Calculations on Ni2PdSc6Zn3 in Cmmm with PBEsol yield a calculated density of 5.620 g/cm^3, an average nearest-neighbor distance of 2.761 Å, a unit cell dimension a of 4.569 Å, a unit cell dimension b of 13.71 Å, a length of lattice vector c of 6.509 Å and an average distance between Pd and its 8 nearest neighbours of 2.781 Å.